DFT-r2SCAN predicts that Ta3Mo3N4 in Amm2 has a volume per atom of 12 Å³ per atom.